DFT results

[r2SCAN meta-GGA] orthorhombic Na₃BeAlSi₂O₈ in P2₁2₁2: main component Vzz of the EFG tensor at Be = 0.046 ×10²¹ V/m², beryllium electric field gradient (EFG) asymmetry parameter = 0.40, Be NQCC (absolute value) = 0.059 MHz, Be NQR frequency ν_NQR (highest line) = 0.030 MHz, main component Vzz of the EFG tensor at Al = 0.33 ×10²¹ V/m², aluminum electric field gradient (EFG) asymmetry parameter = 0.07
[r2SCAN meta-GGA] gallosilicate bromide sodalite (Na₄Ga₃Si₃O₁₂Br): main component Vzz of the EFG tensor at Na = 0.188 ×10²¹ V/m², sodium electric field gradient (EFG) asymmetry parameter = 0.00, Na NQCC (absolute value) = 0.472 MHz, Na NQR frequency ν_NQR (highest line) = 0.236 MHz, main component Vzz of the EFG tensor at Ga = -0.99 ×10²¹ V/m², gallium electric field gradient (EFG) asymmetry parameter = 0.00
[r2SCAN meta-GGA] BaIn in Cmmm: main component Vzz of the EFG tensor at Ba = -2.22 ×10²¹ V/m², barium electric field gradient (EFG) asymmetry parameter = 0.59, Ba NQCC (absolute value) = 12.6 MHz, Ba NQR frequency ν_NQR (highest line) = 6.68 MHz, main component Vzz of the EFG tensor at In = -10.0 ×10²¹ V/m², indium electric field gradient (EFG) asymmetry parameter = 0.71
[r2SCAN meta-GGA] Fe2RuGa in P4/mmm: main component Vzz of the EFG tensor at Ga = 3.26 ×10²¹ V/m², gallium electric field gradient (EFG) asymmetry parameter = 0.00, Ga NQCC (absolute value) = 13.5 MHz, Ga NQR frequency ν_NQR (highest line) = 6.74 MHz